- La2ZrS5 (#62), negative charge carriers (e⁻): HSE06 + spin-orbit coupling S at carrier concentration 1e+18 cm⁻³ and T = 900 K -593 uV/K, S at carrier concentration 1e+19 cm⁻³ and T = 900 K -396 uV/K, S at carrier concentration 1e+20 cm⁻³ and T = 900 K -207 uV/K, S at carrier concentration 1e+21 cm⁻³ and T = 900 K -66 uV/K
- Ba3Al2S6 (C2/c), electrons: r2SCAN + spin-orbit coupling S at carrier concentration 1e+18 cm⁻³ and T = 900 K -726 uV/K, S at carrier concentration 1e+19 cm⁻³ and T = 900 K -528 uV/K, S at carrier concentration 1e+20 cm⁻³ and T = 900 K -330 uV/K, S at carrier concentration 1e+21 cm⁻³ and T = 900 K -139 uV/K